Simulation summary

NbWS₄ (niobium tungsten sulfide) (Cm, No. 8), lattice fixed to that of NbWSe₄ by rev-vdW-DF2 → average nearest-neighbor distance 2.455 Å, mean bond length between the S site and its 3 nearest neighbours 2.477 Å
ZrPt2NiGe4 (Pm), +2% uniaxial strain along [010], other dimensions held by PBEsol → average nearest-neighbor distance 2.486 Å, minimum first-shell coordination distance d_min of Pt 2.521 Å, first-shell Pt bond distance (max.) 3.101 Å
IrAl intermetallic (Pm-3m, No. 221), lattice fixed to that of CoAl by PBEsol → average nearest-neighbor distance 2.444 Å, mean bond length between the Ir site and its 8 nearest neighbours 2.444 Å
MnP-type NiSi (Pnma), +4.5% shear strain between [010] and [100] by PBEsol → average nearest-neighbor distance 2.264 Å, minimum first-shell coordination distance d_min of Si 2.264 Å, first-shell Si bond distance (max.) 2.701 Å
tin selenide (SnSe) (Cmcm, No. 63), under uniaxial strain of -1.5% in the [100] direction, other dimensions fixed by rVV10 → average nearest-neighbor distance 2.773 Å, minimum first-shell coordination distance d_min of Se 2.773 Å, first-shell Se bond distance (max.) 3.049 Å
Sn₆SSe₂Te₃ (C2/m, No. 12), lattice fixed to that of Ge₆SSe₂Te₃ by PBE → average nearest-neighbor distance 2.832 Å, mean bond length between the Sn site and its 6 nearest neighbours 2.903 Å
CaY₂CrO₆ (calcium yttrium chromium oxide) (R-3, No. 148), -3% biaxial strain in (0001), no Poisson relaxation by PBEsol → average nearest-neighbor distance 1.975 Å, minimum first-shell coordination distance d_min of Cr 1.887 Å, first-shell Cr bond distance (max.) 1.887 Å
YGaN2 (R-3m), on the lattice of ScGaN2 by PBE → average nearest-neighbor distance 2.163 Å, mean bond length between the Y site and its 6 nearest neighbours 2.273 Å
Ba₂HfS₄ (barium hafnium sulfide) (I4/mmm, No. 139), +1.5% biaxial strain in (100), no Poisson relaxation by PBE → average nearest-neighbor distance 2.708 Å, first-shell Ba bond distance (max.) 3.550 Å
cadmium sulfide (CdS) (P6₃mc, No. 186), lattice fixed to that of CdSe by PBEsol → average nearest-neighbor distance 2.631 Å, mean bond length between the S site and its 4 nearest neighbours 2.634 Å
Cu2InGaSe4 (I-4), +3% biaxial strain in the (100) plane, other dimensions held by PBEsol → average nearest-neighbor distance 2.477 Å, minimum first-shell coordination distance d_min of Se 2.442 Å, first-shell Se bond distance (max.) 2.650 Å
Li₂AuAgSn₂ intermetallic (P-6m2, No. 187), +2% biaxial strain in (0001), no Poisson relaxation by LDA → average nearest-neighbor distance 2.803 Å, minimum first-shell coordination distance d_min of Sn 2.728 Å, first-shell Sn bond distance (max.) 3.111 Å